Calculated properties

* CaAs₂O₆ (space group #162), Mo incorporated on the As sublattice, in the growth limit that most favours this defect: r2SCAN with HSE06 band edges formation energy for EF in the middle of the band gap 1.26 eV
* H-type La₂Si₂O₇, Al incorporated on the Si sublattice, 2i site, fractional coordinates 0.16, 0.19, 0.41, growth regime where this defect forms most readily: r2SCAN with HSE06 band edges formation energy for EF in the middle of the band gap -0.32 eV
* InAsSe₃ (space group #12), Sn incorporated on the As sublattice, in the growth limit that most favours this defect: r2SCAN+rVV10 with HSE06 band edges (remark: further charges may be stable) formation energy for EF in the middle of the band gap 0.51 eV
* ScWN3 (space group R3c), W vacancy, in equilibrium with the phases into which the crystal would decompose: r2SCAN with HSE06 band edges (remark: further charges may be stable) formation energy for EF in the middle of the band gap 3.11 eV
* NaBS₂O₈ (space group #13), Cl incorporated on the O sublattice, 4g site at (0.16, 0.15, 0.99), under growth conditions most favorable to the defect: r2SCAN with HSE06 band edges formation energy for EF in the middle of the band gap 2.64 eV
* MgAg₂GeS₄ (space group #82), Ge on the Mg site, in the growth limit that most favours this defect: r2SCAN with HSE06 band edges (remark: further charges may be stable) formation energy for EF in the middle of the band gap 0.97 eV
* 21R-SiC (space group R3m), C on Si's site, site 3a at 0 0 0.62, in the growth that favours it most: r2SCAN with HSE06 band edges formation energy for EF in the middle of the band gap 3.35 eV
* WMoS4 (space group P-3m1), Mo vacancy, in the growth that favours it most: r2SCAN+rVV10 with HSE06 band edges formation energy for EF in the middle of the band gap 4.09 eV
* BeHgSe₂ (space group #122), Li incorporated on the Be sublattice, in the growth limit that most favours this defect: r2SCAN with HSE06 band edges (remark: further charges may be stable) formation energy for EF in the middle of the band gap 0.18 eV
* In₃YS₆ (space group #11), Y monovacancy, in the growth limit that most favours this defect: r2SCAN with HSE06 band edges (remark: further charges may be stable) formation energy for EF in the middle of the band gap 0.75 eV
* Al₄CdAs₄Se (space group #160), Se on the As site, lattice site 3a (0 0 0.05), growth environment most favourable for its incorporation: r2SCAN with HSE06 band edges formation energy for EF in the middle of the band gap 0.19 eV
* luzonite-type Ga₃InN₄, Ga on the In site, μi fixed by the host's decomposition phases: r2SCAN with HSE06 band edges (remark: Its formation energy is below zero at every Fermi level, so either the crystal takes up this defect in bulk, or a competing phase that would limit it isn't listed) formation energy for EF in the middle of the band gap -0.35 eV